Simulation summary

At the r2SCAN level, monoclinic Cl6 In1 K4 Tl1 (space group C2/m) (+0.5% (010) biaxial strain) shows an energy relative to the unstrained cell of 0.158 meV/atom and a mean in-plane stress, positive in tension of 0.158 GPa. At the r2SCAN level, NaCaLuH6 (space group P-6) (+1.6% biaxial strain in the (11-20) plane) shows an energy relative to the unstrained cell of 1.735 meV/atom and a mean in-plane stress, positive in tension of 1.870 GPa. According to PBEsol, orthorhombic perovskite strontium molybdate(IV) (space group Imma) (+1.5% strain along the [001] axis, no transverse cell relaxation) has an energy relative to the unstrained cell of 2.630 meV/atom and a uniaxial stress, positive in tension of 4.430 GPa. According to CHGNet 0.3.0 (machine-learned potential), trigonal Ni7 Pt1 Sn8 (space group P-3m1) (uniaxially strained by -0.75% along [1-100]) has an energy relative to the unstrained cell of 0.053 meV/atom and a uniaxial stress, positive in tension of -0.118 GPa. According to MACE-MPA-0 (machine-learned potential), VGe2 (space group P6222) (+3.6% biaxial strain in the (11-20) plane, other dimensions held) has an energy relative to the unstrained cell of 41.01 meV/atom and a mean in-plane stress, positive in tension of 10.94 GPa. At the PET-OMat-S (machine-learned potential) level, tetragonal Co1 Rh1 Si2 Sr2 (space group P-4m2) (+3.6% (001) biaxial strain) shows an energy relative to the unstrained cell of 13.77 meV/atom and a mean in-plane stress, positive in tension of 3.448 GPa. According to Buckingham (force field), anatase titanium dioxide (+2.25% shear deformation between [001] and [100]) has an energy relative to the unstrained cell of 0.455 meV/atom and a shear stress of 0.576 GPa. At the SevenNet-l3i5 (machine-learned potential) level, orthorhombic ordered Zr0.5Ti0.5O2 (space group Pmmm) (uniaxially strained by +1.2% along [010]) shows an energy relative to the unstrained cell of 1.901 meV/atom and a uniaxial stress, positive in tension of 4.163 GPa. At the SevenNet-0 (machine-learned potential) level, orthorhombic Ag1 In3 Ni1 Rh1 (space group Amm2) (+1% (001) biaxial strain) shows an energy relative to the unstrained cell of 1.183 meV/atom and a mean in-plane stress, positive in tension of 1.062 GPa. At the MACE-MPA-0 (machine-learned potential) level, orthorhombic Fe1 Ni14 Pt1 (space group Amm2) (-0.75% (100) biaxial strain) shows an energy relative to the unstrained cell of 1.809 meV/atom and a mean in-plane stress, positive in tension of -3.481 GPa. At the r2SCAN level, rhombohedral Ge5 Se7 Sn2 (space group R-3m) (-1.5% (0001) biaxial strain) shows an energy relative to the unstrained cell of 3.478 meV/atom and a mean in-plane stress, positive in tension of -1.454 GPa. At the PBEsol level, Rh2O3(II)-type ferric oxide (-0.75% (100) biaxial strain) (remark: doubtful) shows an energy relative to the unstrained cell of 1.879 meV/atom and a mean in-plane stress, positive in tension of -4.691 GPa. At the PET-OMAD-S (machine-learned potential) level, Ti2InN (space group P63/mmc) (-1.6% uniaxial strain along [1-100]) shows an energy relative to the unstrained cell of 1.964 meV/atom and a uniaxial stress, positive in tension of -3.054 GPa. At the vdW-DF2 level, orthorhombic ordered Al0.8In0.2P0.4Sb0.6 (space group Imm2) (+1.5% strain along the [001] axis, no transverse cell relaxation) shows an energy relative to the unstrained cell of 1.500 meV/atom and a uniaxial stress, positive in tension of 1.117 GPa. According to EAM (force field), monoclinic ordered Mo0.5W0.5Pt2 (space group C2/m) (+1.6% (100) biaxial strain) has an energy relative to the unstrained cell of 5.621 meV/atom and a mean in-plane stress, positive in tension of 3.426 GPa. At the LDA level, Ag2PdO2 (space group Immm) (-2% biaxial strain in the (010) plane) shows an energy relative to the unstrained cell of 7.209 meV/atom and a mean in-plane stress, positive in tension of -4.801 GPa.